Lu3SeS2 (space group #164) | HISS | calculated band gap: 0.0 eV
YGaAl2N4 (space group #111) | GW (G0W0 from PBEsol) | calculated band gap: 3.0 eV